| Crystal | System | Theory | Remark | Removal energy of the most easily removed site found, with surface species providing any ligands [eV] |
|---|---|---|---|---|
| O adsorbed at 6.3 per nm² on Ge(100)-(2×1) with one Cl terminating each dimer atom | removal of one surface atom as GeO(g), 1.28 nm^2 surface supercell | rev-vdW-DF2//r2SCAN+rVV10 | not checked against measurements; a rebuilt layer, which a real surface needn't reach; an upper bound | 2.13 |